First-principles data

Co(tmeda)Cl adsorbed on Co/Si-terminated CoSi(100) precovered with 16.6 Si per nm², 1.56 nm² cell, tmeda: tetramethylethylenediamine by rev-vdW-DF2 (remark: an adsorbed state may be short-lived) -> shortest interfacial Co–Si bond, adsorbate Co to surface Si 2.20 angstrom, shortest interfacial Cl–Si bond, adsorbate Cl to surface Si 2.33 angstrom, maximum Co–N bond distance in the adsorbate 2.21 angstrom, C–N bond length in the adsorbate 1.48 angstrom, internal C-C bond length of the adsorbate 1.51 angstrom, Co–Cl bond length in the adsorbate 2.58 angstrom
adsorbed CoI₂ on Si-terminated CoSi₂(111) by rev-vdW-DF2 -> shortest interfacial Co–Si bond, adsorbate Co to surface Si 2.30 angstrom, shortest bond from adsorbate Co to surface Co 2.48 angstrom, shortest interfacial I–Co bond, adsorbate I to surface Co 2.69 angstrom, shortest interfacial I–Si bond, adsorbate I to surface Si 2.70 angstrom, maximum Co–I bond distance in the adsorbate 2.71 angstrom